Computed values

PBE+D3(BJ) run on Ge2SiN4 (Pm, No. 6), uniaxial strain ε = -1% along [010] finished: calculated smallest direct gap = 3.265 eV
WC run on SrPbTi2O6 (I-42m) finished: calculated smallest direct gap = 1.962 eV
PBEsol run on ordered In0.75Sc0.25N (Pm, No. 6), constrained to the In3AlN4 lattice finished: calculated smallest direct gap = 0.862 eV
PBEsol run on ordered Ta1.5Nb0.5O5 (Amm2, No. 38), -3.6% biaxial strain in (001), no Poisson relaxation finished: calculated smallest direct gap = 3.053 eV
HSE06 run on wurtzite Si0.5Ge0.5 (P63mc, No. 186) finished: calculated smallest direct gap = 1.139 eV
LDA run on TiGeC2 (P63mc) finished: calculated smallest direct gap = 1.219 eV
GLLB-SC run on InGaO3 (R-3, No. 148), -2.4% equibiaxial strain in (0001) finished: calculated smallest direct gap = 3.983 eV; vs experiment: unstrained InGaO3 (β-Ga2O3 type, C2/m): band gap 3.3 eV (approximate)
PBEsol run on LaYAl2O6 (R32, No. 155), -0.8% equibiaxial strain in (0001) finished: calculated smallest direct gap = 4.610 eV
revPBE run on YAl3N4 (P-43m, No. 215), under 4 GPa finished: calculated smallest direct gap = 3.390 eV
r2SCAN run on CaBi2SnO6 (R-3, No. 148) finished: calculated smallest direct gap = 3.131 eV
HSE06 run on Sc2GaAlO6 (P-6m2, No. 187), under 8 GPa finished: calculated smallest direct gap = 5.692 eV
r2SCAN run on ZnGaPS (R3m) finished: calculated smallest direct gap = 2.446 eV